| formula | case | functional | remark | result |
|---|---|---|---|---|
| pristine W(110) | surface W atom (bonded to H and 10 W, and to C of the adsorbate; level with the adsorbate-free surface's top heavy atom) beside reacted GaEt3 (split into C4H10Ga (on W) and C2H5 (on W)), θ = 0.88 nm⁻² | r²SCAN ΔSCF on r²SCAN+rVV10 geometries | its lab check passed, but had no case like this; other products may be lower | W 4f7/2 binding energy (referenced to the Fermi level, calibrated to one measured line) 31.27 eV; ΔBE(W 4f7/2) vs. the substrate peak -0.12 eV; W 4f7/2 initial-state shift vs. the substrate line 0.03 eV; final-state contribution to the W 4f7/2 core-level shift relative to the substrate peak -0.15 eV |
| W(001)/o-Hf₀.₅Zr₀.₅O₂/W(001) capacitor | W atom (bonded to 14 W at 2.70 to 3.25 Å; 3.1 Å into the electrode from the electrode's outer plane that the polarization points away from) in a stack | r²SCAN ΔSCF | atoms' shifts narrowly missed their lab check; one small model of the interface | W 4f7/2 binding energy relative to the Fermi level, calibrated to one measured line 30.97 eV; W 4f core-level shift (CLS) with respect to the mean line inside the electrode 0.01 eV |
| pristine Ru(0001) | W atom (in Cl3W; bonded to 3 Cl, and to 3 Ru of the surface) of reacted WCl5 (split into Cl3W (on Ru) and 2 × Cl (on Ru)), θ = 0.99 nm⁻² | r²SCAN ΔSCF on r²SCAN+rVV10 geometries | its lab check passed, but had no case like this; its calibration, in a metal, may not carry over; other products may be lower; less sure for a transition metal in a compound | W 4f7/2 binding energy (referenced to the Fermi level, calibrated to one measured line) 32.06 eV |
| bare Mo(110) | W atom (in F5W; bonded to 5 F, and to 2 Mo of the surface) of the adsorbed product of the step WF6 → WF5* + F*, coverage 0.89 per nm² | r²SCAN ΔSCF on r²SCAN+rVV10 geometries | its lab check passed, but had no case like this; its calibration, in a metal, may not carry over; the product may have lower forms; less sure for a transition metal in a compound | W 4f7/2 binding energy (referenced to the Fermi level, calibrated to one measured line) 32.88 eV |
| clean (100) surface of TiN | W atom (bonded to 6 F, and to N of the surface) of intact adsorbed WF6, θ = 0.86 nm⁻² | RPBE ΔSCF on r²SCAN+rVV10 geometries | its lab check passed, but had no case like this; its calibration, in a metal, may not carry over; less sure for a transition metal in a compound | W 4f7/2 binding energy (referenced to the Fermi level, calibrated to one measured line) 33.70 eV |
| amorphous HfO₂ sandwiched between two W(110) electrodes | W atom (bonded to 1 O at 2.18 Å and 8 W at 2.66 to 3.21 Å; in the electrode's outer plane) in a stack | r²SCAN ΔSCF | atoms' shifts narrowly missed their lab check; one small model of the interface; the stack has a lower, rebuilt form | W 4f7/2 binding energy relative to the Fermi level, calibrated to one measured line 31.29 eV; W 4f core-level shift (CLS) with respect to the mean line inside the electrode 0.20 eV |
| pristine (001) facet of C54-type TiSi₂ | W atom (bonded to 6 F, and to 2 Si and Ti of the surface) of intact adsorbed WF6, θ = 0.64 nm⁻² | RPBE ΔSCF on r²SCAN+rVV10 geometries | its lab check passed, but had no case like this; the thin slab distorts; the surface is metastable, as it has a lower form; its calibration, in a metal, may not carry over; at best metastable, as a reacted form is lower; less sure for a transition metal in a compound | W 4f7/2 binding energy (referenced to the Fermi level, calibrated to one measured line) 33.21 eV |
| NH₂/NH-terminated a-Si₃N₄ (4.3 NH₂ nm⁻², 4.3 NH nm⁻²) | W atom (in C6O6W; bonded to 6 C) of reacted W(CO)6 (inserted into a surface Si-N bond), θ = 0.86 nm⁻² | r²SCAN ΔSCF on r²SCAN+rVV10 geometries | its lab check passed, but had no case like this; one small patch, and a learned potential made the glass; the surface is metastable, as it has a lower form; its calibration, in a metal, may not carry over; other products may be lower; less sure for a transition metal in a compound | W 4f7/2 core ionization energy (relative to the vacuum level of the surface with no adsorbate, calibrated using one experimental peak) 34.98 eV |
| amorphous Al2O3 between W(110) electrodes with 6.2 more O per nm² | W atom (bonded to 13 W at 2.71 to 3.23 Å and 1 Al at 2.73 Å; bonded to the added Al; 2.2 Å into the electrode from the electrode's outer plane) at Al on W's site (in the electrode's outer plane) in a stack | r²SCAN ΔSCF | atoms' shifts narrowly missed their lab check; one small model of the interface; the stack has a lower, rebuilt form; includes a wider rearrangement of the stack | W 4f7/2 binding energy relative to the Fermi level, calibrated to one measured line 30.98 eV; ΔEB(W 4f) relative to the electrode-interior average without the defect -0.13 eV |
| InGaZnO₄ (amorphous, bare surface) | W atom (bonded to 6 F, and to O of the surface) of intact adsorbed WF6, θ = 0.86 nm⁻² | PBEsol ΔSCF on r²SCAN+rVV10 geometries | its lab check passed, but had no case like this; one small patch, and a learned potential made the glass; partly dissociated, with a bond stretched by over 18%; its calibration, in a metal, may not carry over; a bond of the surface opens; less sure, as electrons probably drifted into a level that the hole pulls down; functionals disagree widely; less sure for a transition metal in a compound | W 4f7/2 core ionization energy (relative to the vacuum level of the surface with no adsorbate, calibrated using one experimental peak) 42.70 eV |